LDA predicts that ordered Cs<sub>0.5</sub>Li<sub>0.5</sub>Br (space group P4/mmm, #123) (remark: doubtful: the cell and its end members may not have kept one structure) has a mixing enthalpy with respect to Fm-3m LiBr and Fm-3m CsBr of 285.3 meV atom⁻¹.